Calculated properties

| Crystal | Symmetry | Theory | Result |
|---|---|---|---|
| CsAgPb2Cl7 | I-4m2 | r²SCAN+rVV10 | number of 5p electrons per cesium atom in filled states 6.0; DOS-weighted average of E − E_F over occupied Cs 5p states -7.03 eV; number of 4d electrons per silver atom in filled states 9.8; DOS-weighted average of E − E_F over occupied Ag 4d states -2.32 eV; number of 6s electrons per lead atom in filled states 1.8; DOS-weighted average of E − E_F over occupied Pb 6s states -6.40 eV |
| Na2Tl3OsO6 | C2/m | DFT (r2SCAN) | site-projected magnetic moment of Os 0.47 μB |